Simulation summary

Ti diffusion in Rh (bulk) was studied in PBEsol (remark: the same calculation in r2SCAN missed its lab check), where its Ti_Rh–V_Rh pair migration barrier equals 2.11 eV.